Computed values

Crystal  Space group  Functional  Result
RuAsP  Pmn2_1, no. 31  r2SCAN  size of the As NMR quadrupolar coupling C_Q 137 MHz; highest zero-field quadrupole resonance frequency of the As nuclei 76.5 MHz; EFG V_zz (P) -8.00 ×10²¹ V/m²; asymmetry parameter η of the P EFG tensor 0.32
CsGaSn2F8  P-1  r2SCAN  size of the Ga NMR quadrupolar coupling C_Q 13.6 MHz; highest zero-field quadrupole resonance frequency of the Ga nuclei 6.93 MHz; EFG V_zz (Sn) -24.6 ×10²¹ V/m²; asymmetry parameter η of the Sn EFG tensor 0.29
La6Sb2AsSe3  C2/m, no. 12  r2SCAN+rVV10  size of the As NMR quadrupolar coupling C_Q 9.78 MHz; highest zero-field quadrupole resonance frequency of the As nuclei 4.94 MHz
potassium hexachlorohafnate  P2_1/c, no. 14  r2SCAN+rVV10  size of the Hf NMR quadrupolar coupling C_Q 128 MHz; highest zero-field quadrupole resonance frequency of the Hf nuclei 26.7 MHz
GeVTe3  R-3, no. 148  r2SCAN+rVV10  size of the V NMR quadrupolar coupling C_Q 5.81 MHz; highest zero-field quadrupole resonance frequency of the V nuclei 1.15 MHz; EFG V_zz (Te) 42.9 ×10²¹ V/m²; asymmetry parameter η of the Te EFG tensor 0.19
KCoZrS3  P2_1/m, no. 11  r2SCAN  size of the Co NMR quadrupolar coupling C_Q 20.8 MHz; highest zero-field quadrupole resonance frequency of the Co nuclei 4.42 MHz; EFG V_zz (Zr) 1.43 ×10²¹ V/m²; asymmetry parameter η of the Zr EFG tensor 0.72; size of the Zr NMR quadrupolar coupling C_Q 6.07 MHz; highest zero-field quadrupole resonance frequency of the Zr nuclei 1.68 MHz
Ti2Co2Sn  Cmmm  r2SCAN  size of the Co NMR quadrupolar coupling C_Q 70.1 MHz; highest zero-field quadrupole resonance frequency of the Co nuclei 15.0 MHz; EFG V_zz (Sn) -23.4 ×10²¹ V/m²; asymmetry parameter η of the Sn EFG tensor 0.44
CaAg5Zn2  Immm, no. 71  r2SCAN  size of the Zn NMR quadrupolar coupling C_Q 8.30 MHz; highest zero-field quadrupole resonance frequency of the Zn nuclei 2.28 MHz